First-principles data

Calculations on gaseous TiF(NMe2) (name: (dimethylamido)fluorotitanium) with G0W0@ωB97X-D3(BJ)//ωB97X-D3(BJ) (remark: not checked against measurements) yield an ionisation energy of occupied level 13, counted from the highest, degenerate levels grouped of 20.2 eV, an ionisation energy of occupied level 14, counted from the highest, degenerate levels grouped of 23.2 eV, an ionisation energy of occupied level 15, counted from the highest, degenerate levels grouped of 27.4 eV and an ionisation energy of occupied level 16, counted from the highest, degenerate levels grouped of 34.2 eV. Calculations on gaseous SeH(NEt2) (name: (diethylamido)hydridoselenium) with G0W0@ωB97X-D3(BJ)//ωB97X-D3(BJ) yield an ionisation energy of occupied level 13, counted from the highest, degenerate levels grouped of 19.1 eV. With G0W0@ωB97X-D3(BJ)//ωB97X-D3(BJ), we obtain for gaseous La(OH)(OEt)2 (name: diethoxo(hydroxo)lanthanum) (remark: not checked against measurements) an ionisation energy of occupied level 13, counted from the highest, degenerate levels grouped of 24.7 eV, an ionisation energy of occupied level 14, counted from the highest, degenerate levels grouped of 25.1 eV, an ionisation energy of occupied level 15, counted from the highest, degenerate levels grouped of 25.3 eV, an ionisation energy of occupied level 16, counted from the highest, degenerate levels grouped of 29.2 eV and an ionisation energy of occupied level 17, counted from the highest, degenerate levels grouped of 29.6 eV. Calculations on gaseous Ag(PF3) (name: (trifluorophosphine)silver) with G0W0@ωB97X-D3(BJ)//ωB97X-D3(BJ) (remark: not checked against measurements) yield an ionisation energy of occupied level 13, counted from the highest, degenerate levels grouped of 39.7 eV. With G0W0@ωB97X-D3(BJ)//ωB97X-D3(BJ), we obtain for gaseous Ru(CO)3(NMe3) (name: tricarbonyl(trimethylamine)ruthenium) (remark: not checked against measurements) an ionisation energy of occupied level 13, counted from the highest, degenerate levels grouped of 17.4 eV, an ionisation energy of occupied level 14, counted from the highest, degenerate levels grouped of 18.0 eV, an ionisation energy of occupied level 15, counted from the highest, degenerate levels grouped of 18.3 eV, an ionisation energy of occupied level 16, counted from the highest, degenerate levels grouped of 20.9 eV, an ionisation energy of occupied level 17, counted from the highest, degenerate levels grouped of 23.9 eV and an ionisation energy of occupied level 18, counted from the highest, degenerate levels grouped of 29.8 eV. With G0W0@ωB97X-D3(BJ)//ωB97X-D3(BJ), we obtain for gaseous CF3CHF (name: 1,2,2,2-tetrafluoroethyl radical) (remark: not checked against measurements) an ionisation energy of occupied level 13, counted from the highest, degenerate levels grouped of 26.1 eV, an ionisation energy of occupied level 14, counted from the highest, degenerate levels grouped of 38.5 eV, an ionisation energy of occupied level 15, counted from the highest, degenerate levels grouped of 39.6 eV and an ionisation energy of occupied level 16, counted from the highest, degenerate levels grouped of 41.4 eV.